1. the Σ11 (113)[1-10] symmetric tilt grain boundary in fluorite NiSi2: r²SCAN min. Ni-Ni interatomic distance, d_min 3.69 angstrom, d_min(Ni-Si) 2.25 angstrom, min. Si-Si interatomic distance, d_min 2.40 angstrom